Computed values

Crystal	System	Functional	Remark	Magnetic moment of the Co solute [μB]
Co_Al at the Σ3 (112)[1-10] STGB in L1₂ Al3Sc	1.22 solute atoms per nm²	DFT (PBEsol)	the functionals differ on the solute's moment	0.00
Co at the grain boundary of a Σ5 (001) twist bicrystal of fcc Cu	substituting for Cu, 3.13 solute atoms per nm²	DFT (PBEsol)	-	1.52